First-principles data

Formula; Symmetry; Case; Theory; Remark; Result; expt.
ordered Cd0.5Zn0.5Se; P6_3mc, no. 186; +1.5% biaxial strain in the (0001) plane; PBEsol; -; "hole conductivity effective mass (directional harmonic mean) 0.185 m₀; E_strain 3.042 meV per atom; mean in-plane stress (negative in compression) 1.399 GPa"; -
rutile MoO2; -; -; LDA; -; net spin moment 0.43 μB/atom; -
B2 RhAl; Pm-3m; at 5 GPa; r²SCAN; -; "density of states within about 0.2 eV of the Fermi energy 0.240 states/eV per atom; mean Fermi velocity ⟨v_F⟩ 6.201 10⁵ m/s"; -
HfTaSi2; R-3m; -; PBE; -; "density of states within about 0.2 eV of the Fermi energy 0.542 states/eV per atom; mean Fermi velocity ⟨v_F⟩ 4.632 10⁵ m/s"; -
K2WCl6; Fm-3m, no. 225; -; PBEsol; -; volume per atom 25.2 A^3/atom; -
W2MoO9; Cmmm, no. 65; -; PBEsol; -; longest center-to-vertex distance in the O coordination polyhedron 1.904 angstrom; -
NbCo4Ni3Si4; Pm, no. 6; -; PET-OMat-S (machine-learned potential); -; bulk elastic modulus 190 GPa; -
Sr2ZrRuO6; I4/m, no. 87; +1.2% biaxial strain in the (001) plane; r²SCAN; -; "density of states within about 0.2 eV of the Fermi energy 0.281 states/eV per atom; spin polarization near E_F -100 %; maximum local spin moment 1.465 Bohr magnetons; E_strain 3.352 meV per atom; mean in-plane stress (negative in compression) 3.748 GPa"; -
corundum-type In2O3; -; -; HSE06@PBE; -; theoretical E_g^dir 2.681 eV; In2O3 (Ia-3): band gap = 2.7 eV
Si2C3; R3m, no. 160; -; rev-vdW-DF2; -; density of states within about 0.2 eV of the Fermi energy 0.154 states/eV per atom; -
Y2Al3BN6; Cm, no. 8; at 4.5 GPa; PBE; doubtful; hole conductivity effective mass (directional harmonic mean) 2.744 m₀; -
Ni3Ta; I4/mmm, no. 139; on the lattice of Ni3Fe; PBEsol; -; "average nearest-neighbour interatomic distance 2.464 angstrom; average distance from the Ta site to its 12 nearest neighbors 2.465 angstrom"; -
HfZr2SiO8; Pm, no. 6; -; PBEsol; -; hole conductivity effective mass (directional harmonic mean) 2.064 m₀; -
CuSe; P4/nmm, no. 129; -; LDA; doubtful: it includes the strain energy of another functional's geometry; enthalpy of formation -0.07 eV atom⁻¹; CuSe (P63/mmc): formation enthalpy = -39.5 kJ/mol, or -0.205 eV/atom (298 K)
Ca2ZrTiO6; Pmm2, no. 25; -; PBEsol; doubtful; electron effective mass 0.96 m₀; -
CaSeO4; Cmcm, no. 63; -; r²SCAN; -; theoretical band-gap energy 4.61 eV; -